clean (10-10) surface of β-Si3N4, surface N atom (bonded to 4 Si; 1.9 Å below the adsorbate-free surface's top heavy atom) beside intact adsorbed BCl3, areal coverage of 0.76 per square nanometer
functional: r2SCAN+rVV10
remark: at best metastable, as a reacted form is lower; a bond of the surface opens
smallest bonded N–Si distance: 1.84 Å
maximum N–Si bond length: 2.07 Å